Computed values

double perovskite Sr2AlTaO6 [Fm-3m], Fe substituting for Ta, 1 in 4 by GGA-PBEsol (remark: doubtful: two programs disagree under PBEsol) => substitution energy E_sub 7.18 eV